Computed values

- MnRh₂Sn (I4/mmm): DFT (PBEsol) compression modulus 196 GPa